Calculated properties

| Compound | Symmetry | Case | Functional | Remark | Result |
|---|---|---|---|---|---|
| (101)-oriented alpha-cristobalite SiO2 with 4.9 Q3 Si-OH surface sites per nm² | - | band of the O-H stretch of weakly hydrogen-bonded OH bonded to Si (the lower in wavenumber of 2 such; one mode per cell) at the reacting site after the step O-MoOCl3* + H → O-MoOCl2* + HCl (earlier: MoOCl4 binds at O-H and loses Cl as HCl), 1.6 nm² cell | rev-vdW-DF2 | the product may have lower forms | mean bond distance of the stretching bonds 0.980 Å |
| Ga-Zn-O in the amorphous phase (Ga:Zn at. ratio 1:2) | - | Zn atom (bonded to 4 O at 1.93 to 1.96 Å), defect-free, quenched sample 7 | HSE06 on r2SCAN geometries | such values missed their lab check; a learned potential made the glass | C_Q(⁶⁷Zn) 8.8 MHz |
| gas-phase protolysis Pt(MeCp)(CH3)3 + PH3 → Pt(MeCp)(CH3)2(PH2) + CH4 | - | - | ωB97M-V//ωB97X-D3(BJ) | this method missed its lab check on activation energies | enthalpy of the singlet transition state relative to the separated reactants at 298 K 169.8 kJ/mol |
| W-for-Ti substitution in amorphous Ti35Al15N50 | - | mean over sites | r²SCAN | not checked against measurements; a learned potential made the glass; some hops differ from the host atom's; sites were chosen for an easy hop of the host's atom | activation energy offset from titanium self-diffusion by vacancy hopping (migration energy difference minus vacancy binding energy) 0.12 eV |
| thermal ALD of NiSi on Ni/Si-terminated NiSi(010) (axes b < a < c) from Ni(EtCp)2, then SiH3CH3 | - | doses: 10 Pa for 2 s then 100 Pa for 10 s, with 5 s purges | a mean-field microkinetic model on rev-vdW-DF2 (worse than guessing on published processes) | this model missed its lab check; growth from the precursor alone may be false; the model has no sink for the precursor's carbon, so any that stays limits growth; no growth of NiSi, with solid SiC favoured; that may be false, as this functional puts deposition too far uphill | net Ni deposition per ALD cycle at 100 °C 0.00 atoms/nm²; net Si deposition per ALD cycle at 100 °C 0.00 atoms/nm²; net Ni deposition per ALD cycle at 300 °C 0.00 atoms/nm²; net Si deposition per ALD cycle at 300 °C 0.00 atoms/nm²; net Ni deposition per ALD cycle at 400 °C 0.00 atoms/nm²; net Si deposition per ALD cycle at 400 °C 0.00 atoms/nm² |
| polar orthorhombic (Pca21) ZrO2 with Sc on 12.5% of the cation sites and compensating vacancies on 3.12% of the O sites | - | (111) film at 0% biaxial strain, one quasi-random Zr28Sc4O62 cell | HSE06 on r2SCAN+rVV10 geometries | not checked against measurements; the polar phase is strongly distorted | theoretical band gap (counting any defect levels) 5.19 eV |
| amorphous oxide with a metal composition of In:Ga:Zn = 5:1:3 | - | In atom (bonded to 5 O and 1 H; to 6 O without the defect; 2.03 Å from the defect) at an O vacancy holding one H (charge +1; as H on metal; the missing O was bonded to 2 In and 2 Zn; nearest metals Zn at 1.8 Å, In at 2.2 Å, In at 2.2 Å, Zn at 2.9 Å and Zn at 3.5 Å) | r²SCAN | not checked against measurements; a learned potential made the glass; without the cell's charged background, about 0.2 eV higher per unit of positive charge; with the core hole its sign may differ | In 1s BE shift (initial state only) vs. mean In BE of the defect-free film 0.50 eV; initial-state indium 1s core-electron binding energy minus that of the same atom without the defect 0.26 eV |
| periclase (magnesium oxide) | - | Cr substituting for Mg, charge +1, spin 3/2, about Oh symmetry, nucleus: Mg with 6 O at 2.08 to 2.12 Å, 2.99 Å from the atom with the most spin, mean of 12 alike | PBEsol on HSE06 geometries | the isotropic part lacks core polarization | ²⁵Mg isotropic hyperfine coupling constant -0.54 MHz; anisotropic ²⁵Mg hyperfine coupling constant b (A∥ = a + 2b) -0.18 MHz |
| baddeleyite-type hafnium oxide | - | complex formed by the O vacancy and Ca substituting for Hf, in its lowest form at each charge | HSE | the supercell may bias an open shell's anisotropy; not checked against measurements | formation enthalpy change ΔH_f of the defect (q = -1, E_F = E_VBM) at -1.5% hydrostatic volumetric strain 115 meV; formation enthalpy change ΔH_f of the defect (q = -1, E_F = E_VBM) at +1.5% hydrostatic volumetric strain -101 meV; change in defect formation energy at -2% biaxial strain in the (001) plane for charge state -1, with the Fermi level at the VBM 196 meV; change in defect formation energy at +2% biaxial strain in the (001) plane for charge state -1, with the Fermi level at the VBM -212 meV; ΔE_f (q = -1, E_F = E_VBM) at -1% strain under uniaxial stress along [100] 75 meV; ΔE_f (q = -1, E_F = E_VBM) at +1% strain under uniaxial stress along [100] -78 meV |
| MgCp2 adsorbed on fluorinated rutile TiO2(110), with 5.2 terminal F and 5.2 bridging F per nm² | - | coverage 0.87 per nm², intact | r2SCAN+rVV10 | partly dissociated, with a bond stretched by over 18%; the gap nearly closes, so it's sensitive to the cell and method; the surface is metastable, as it has a lower form | shortest Mg_ads–F_surf bond distance 1.96 Å; largest change in Mg–C bond distance upon adsorption 1.527 Å; largest C-C bond length change upon adsorption -0.052 Å |
| gallium aluminum arsenide (Ga7AlAs8) | F-43m | W interstitial, an ordered alloy | DD-RSH-CAM | a lower state may be missing; spin-orbit coupling matters here, and is left out; less sure for a partly filled d or f shell; this method missed its lab check | (2+/+) level relative to the valence band maximum 0.47 eV; (2+/+) level's depth below the conduction band minimum 1.23 eV; (+/0) level relative to the valence band maximum 0.94 eV; (+/0) level's depth below the conduction band minimum 0.77 eV |
| cyclo[CH(CH2CH3)CH2CH2CH2CH2] adsorbed on Rh(100) | - | - | rev-vdW-DF2 | this method missed its lab check on binding energies | free energy of adsorption with harmonic vibrational contributions at 200 °C and 10 Pa 0.30 eV; free energy of adsorption with harmonic vibrational contributions at 300 °C and 10 Pa 0.56 eV; free energy of adsorption with harmonic vibrational contributions at 400 °C and 10 Pa 0.81 eV |
| amorphous oxide with a metal composition of In:Ga:Zn = 1:4:1 | - | Ga atom (neighbours O at 1.81, 1.83 and 1.91 Å; H at 1.58 Å; nearest metal Ga at 3.02 Å; 1.58 Å from the defect) at an O vacancy holding one H (charge -1; as H on metal; the missing O was bonded to 1 In, 2 Ga and 1 Zn; nearest metals Ga at 1.7 Å, Zn at 2.1 Å, In at 2.3 Å, Ga at 2.6 Å and Ga at 3.4 Å) | r²SCAN | not checked against measurements; a learned potential made the glass; metals trap two of the electrons, and in HSE06 such forms are almost never as stable as charge +1; includes a lasting rearrangement of the glass; without the cell's charged background, about 0.2 eV higher per unit of positive charge; with the core hole its sign may differ | Ga 1s BE shift (initial state only) vs. mean Ga BE of the defect-free film 0.26 eV; initial-state gallium 1s core-electron binding energy minus that of the same atom without the defect 0.27 eV |
| 4H-silicon carbide | - | complex formed by a F interstitial and Cl substituting for C, 4H polytype, charge +1, spin 1/2, on the hexagonal site of C, about C1 symmetry, nucleus: Si with 4 C at 1.88 to 1.90 Å and 1 Si at 2.63 Å, 2.63 Å from the atom with the most spin | PBEsol on HSE06 geometries | rough, as it's sensitive to the k-mesh; the isotropic part lacks core polarization | A_iso(²⁹Si) -38.4 MHz; ²⁹Si dipolar hyperfine coupling T (A∥ = a_iso + 2T) -1.28 MHz |
| cleavage of Si-O in Si(OH)3-OCH3 (cluster model for deposited SiO2) by H3PO4, in water | - | 3 further explicit waters, etchant at 1 mol/L, associative path | PBE0-D3(BJ)/SMD//B3LYP-D4 | this method missed its lab check; in ωB97M-V/SMD it lies below a neighboring minimum, so is no barrier from that side | first transition-state free energy referenced to the reactants at infinite separation (silicon–oxygen bond formation, 25 °C) 49.1 kJ/mol; free energy at 25 °C of the third activated complex (cleavage of the Si-O bond) with the separated reactants taken as zero 46.9 kJ/mol |
| amorphous CaMgSi2O6 | - | reaction Ca-O + HF → Ca-F + H-O of one molecule with one Ca-O bond, mean over 2 typical bonds | rev-vdW-DF2 on r2SCAN+rVV10 geometries | barely checked against measurements; a learned potential made the glass; probably about 0.2 eV too low, to judge by coupled cluster on molecules; the search is unsure in glasses with a metal; many such bonds gave no path; the molecule may have easier ways to react; at some sites the attacked bond doesn't fully break | transition state energy E_TS (referenced to the free gas and pristine glass) 0.27 eV |
| CH3CH(CH3)CH3 adsorbed on the ZrAl3(110) surface, D0₂₃ structure, Al-terminated | - | - | rev-vdW-DF2 | - | r(C–C) within the adsorbate 1.53 Å |
| In-Zn-O in the amorphous phase (In:Zn at. ratio 1:5) | - | Zn atom (bonded to 4 O; 3.85 Å from the defect) (the lower in coupling of 2 such) at two interstitial H from a split H2 (charge 0; as one H on metal and a hydroxyl; the metals nearest to either H are Zn at 1.6 Å, Zn at 2.4 Å, Zn at 2.5 Å, In at 2.6 Å and In at 2.7 Å) | HSE06 on r2SCAN geometries | such values missed their lab check; a learned potential made the glass; includes a lasting rearrangement of the glass | C_Q(⁶⁷Zn) 19.7 MHz |
| gaseous Zn(nPr) | - | name: propylzinc | binary-encounter-Bethe (BEB) theory on G0W0 levels//ωB97X-D3(BJ) | not checked against measurements | total electron-impact ionization cross section at 50 eV 11.8 Å²; total electron-impact ionization cross section at 70 eV 12.5 Å²; total electron-impact ionization cross section at 100 eV 12.2 Å²; total electron-impact ionization cross section at 200 eV 9.95 Å²; total electron-impact ionization cross section at 500 eV 6.18 Å²; total electron-impact ionization cross section at 1000 eV 3.88 Å² |
| H-Si(110) surface with each top Si atom singly terminated | - | etch step (*Si)(*SiH)2SiH + Br2(g) → (*SiH)2SiHBr + *SiBr (Br2 breaking the Si-Si back bond), 1.25 nm² cell | rev-vdW-DF2//r2SCAN+rVV10 | not checked against measurements | energy change on forming the product from the separated reactants -1.49 eV |
| a CuInP2S6-type monolayer of CuLaP2S6 | - | relaxed from a polar start, dipole pointing down | r2SCAN+rVV10 | not checked against measurements; another form is lower than the polar one | vacuum-aligned VBM at Γ (upper-side vacuum) -6.271 eV; CBM at K vs. vacuum (top surface) -4.013 eV |
| ZrSiO4 | I41/amd | interstitial H, charge 0, spin 1/2, about C1 symmetry, nucleus: Si with 4 O at 1.60 to 1.69 Å, 3.87 Å from the atom with the most spin | DD-PBE0 on HSE06 geometries | this charge is never the stable one | N↑ − N↓ in the atom's Voronoi cell 0.002 electrons |
| solution-phase reaction HBr + Zn(OH)(SeH)(H2O)2 → ZnBr(OH)(H2O)2 + SeH2 (solvent: water) | - | undissociated molecules at 1 mol/L in pure water, no explicit solvent | ωB97M-V/C-PCM//B3LYP-D4 | checked against only a few measurements | G(products) − G(reactants) at 25 °C -53.6 kJ/mol |
| Al-terminated Ni2Al3(10-11) with an adlayer of F atoms | - | 1.21 nm² cell | rev-vdW-DF2 | the surface itself rearranges | Φ at 6.6 adsorbates per nm² 4.69 eV; average QTAIM (Bader) charge per adsorbate at 6.6 nm⁻² -0.94 e; Φ at 8.3 adsorbates per nm² 5.25 eV; average QTAIM (Bader) charge per adsorbate at 8.3 nm⁻² -0.93 e; Φ at 10.8 adsorbates per nm² 5.14 eV; average QTAIM (Bader) charge per adsorbate at 10.8 nm⁻² -0.93 e |
| bare α-Al2O3(0001) | - | ordered monolayer of the carboxylic acid C7HF5O2 (R-COOH → RCOO* + H*, R = pentafluorophenyl, H* on a surface anion), 3.41 molecules per nm², 2 per cell | r2SCAN+rVV10 on rev-vdW-DF2 geometries | this kind of calculation missed its lab check; such changes were mostly too negative | change in work function after coating, taken as the vacuum-level step with band bending neglected 0.08 eV |
| zinc-blende boron phosphide | F-43m | Cu substituting for B, charge -2, no free-carrier scattering | r2SCAN + T-matrix and Boltzmann transport | this method missed its lab check on dopants that give free carriers | phononic thermal conductivity at 300 K with 1 × 10¹⁷ defects per cubic centimeter 467 W/mK; lattice thermal conductivity at 300 K for a defect concentration of 1 × 10¹⁸ cm⁻³ 434 W/mK; lattice thermal conductivity at 300 K for a defect concentration of 1 × 10¹⁹ cm⁻³ 324 W/mK; lattice thermal conductivity κ_L (300 K, 1e20 defects/cm³) 158 W/mK; κ_lat(300 K) at a defect concentration of 1×10²¹ cm⁻³ 54.7 W/mK |
| polar Pca2₁ phase of Hf0.5Zr0.5O2 doped with N on 3.12% of anion sites and compensated by vacancies on 1.56% of O sites | - | (001) film at -2% biaxial strain, one quasi-random Hf16Zr16O61N2 cell, uniform polarization reversal through the tetragonal structure | DFT-LDA | not checked against measurements | activation barrier for ferroelectric switching 38.8 meV per formula unit; energy of the switched state relative to the initial state, with the dopant sites unchanged 13.3 meV per formula unit; switched charge density along c divided by two (P_s) 56.7 μC cm⁻² |
| a Ge dangling bond (backed by two Si and one Ge) near the interface of SiO2 on relaxed Si0.5Ge0.5(001) | - | 0.9 Å into the Si0.5Ge0.5 from interface 1, total charge 0, reaction: Ge• + H2 → Ge-H + H | r2SCAN+rVV10 | one path at one site in one model; the same calculation in HSE06 missed its lab check | reaction energy ΔE_r with non-interacting reactants and non-interacting products 1.33 eV |
| the reaction MoO2(acac)2* → MoO2(CH3C(O)CC(CH3)O)(acac)* + H* on Mo(110) precovered with 1.1 acac per nm² | - | 1.75 nm² cell, acac: acetylacetonate | harmonic transition-state theory on r2SCAN+rVV10//rev-vdW-DF2 | the same calculation in rev-vdW-DF2 missed its lab check on clean surfaces' barriers; the barrier may be far too high, as the path may not begin at the reactant's lowest pose; the search may have missed a lower arrangement of the layer; may be too fast, as any rise to the separated fragments isn't counted | log₁₀ of the reaction probability per gas-surface collision at 300 °C, without blocking by the layer 0.0 |
| In-Zn-O in the amorphous phase (In:Zn at. ratio 1:1) | - | O atom (bonded to 2 In and 2 Zn; 2.94 Å from the defect) at an O vacancy holding one H (charge +1; as H on metal; the missing O was bonded to 3 In; nearest metals In at 1.9 Å, In at 2.3 Å, In at 2.6 Å, Zn at 3.3 Å and Zn at 3.3 Å) | r²SCAN | such values missed their lab check; a learned potential made the glass; includes a lasting rearrangement of the glass | nuclear quadrupole coupling constant C_Q of ¹⁷O 2.02 MHz; quadrupolar asymmetry parameter η_Q 0.54 |
| HfZrO4 | Pc | Si on Hf's site next to Si on Hf's site, polar orthorhombic phase, Hf and Zr in alternate (001) planes, charge +1, spin 1/2, about C1 symmetry, nucleus: Zr with 7 O at 2.04 to 2.33 Å, 2.33 Å from the atom with the most spin | r2SCAN on HSE06 geometries | a lower, rearranged state exists; the isotropic part is numerically unsure by about 3 MHz; the isotropic part lacks core polarization; in a test radical the isotropic part was over 25% off the all-electron value | isotropic ⁹¹Zr HFCC 6.50 MHz |
| cubic boron arsenide | - | complex formed by a H interstitial and the B vacancy, charge 0, C3v symmetry | HSE06 at r2SCAN's lattice | - | defect bond length d_H-As from a single-k-point calculation in the 64-site supercell 1.510 Å |